According to r²SCAN, a (11-23)-oriented Ru3B surface in No. 167 has a workfunction of 4.88 eV.
According to r²SCAN, WMo4TcC6 in No. 189 has a modulus of elasticity in shear of 272 GPa and an E of 657 GPa.
At the r2SCAN+U level, Fe2Ga2VO8 in Cm shows an E_form of -2.03 eV per atom.
At the GGA-PBEsol level, Zr2Ir3Pt3 in No. 47 shows a B_0 of 276 GPa.
At the r²SCAN level, HgMnS2 in No. 33 shows a net magnetization of 0.00 μB/atom.
According to r2SCAN+U, NiCoScF7 in No. 18 has a net magnetization of 0.00 μB/atom.
At the r2SCAN+rVV10 level, ScTeI7 in No. 156 shows a net magnetization of 0.00 μB/atom.
According to r²SCAN, Mg3FeInN4 in No. 156 has a calculated minimum direct energy gap of 1.49 eV.
According to r2SCAN+rVV10, TaPd2Se4 in No. 58 has an atomic volume of 21.5 Å^3/atom.
At the r²SCAN level, MgV2O5 in No. 63 shows a modulus of elasticity in shear of 41 GPa and an E of 110 GPa.
According to r2SCAN+DMFT at 600 K with a fixed double counting, GdFe3Si2 in No. 191 (double counting: fixed, kelvin: 600) has a smaller of the magnetic-ion shares of the valence and conduction band edge states in DMFT, taken as 0 when no gap exists or a wide band sets it of 0.00 %.
At the r2SCAN+U level, ZrTiO4 in P-1 shows an atomic volume of 12.9 Å^3/atom.
At the r2SCAN+DMFT at 600 K with a fixed double counting level, Co8Al in I4/mmm (double counting: fixed, bands: r2scan, kelvin: 600) shows a smaller of the magnetic-ion shares of the valence and conduction band edge states in DMFT, taken as 0 when no gap exists or a wide band sets it of 0.00 % and a mean persistent Co moment (DMFT) of 0.53 μB.
According to r2SCAN+U, YMo16O44 in No. 1 has an E_form of -2.04 eV per atom.
At the r2SCAN+rVV10 level, CdGaAsO in No. 1 (no spin) shows an atomic volume of 18.3 Å^3/atom.
At the r²SCAN level, YNb3C3 in P-3m1 shows an E_form of -0.56 eV per atom.